crystal  space group  system  theory  remark  result
trigonal Ag7Pd2(0001) surface  P-31m  t_film = 6.9 Å  HSE06  doubtful  average DOS within approximately ±0.2 eV of the Fermi level 0.373 states/eV per atom
orthorhombic Al6CuRh5(001) surface  Immm  t_film = 6.4 Å  r²SCAN  -  average nearest-neighbor distance ⟨dNN⟩ 2.521 Å; slab thickness between the outermost nuclei 4.448 Å; shortest interatomic distance 2.458 Å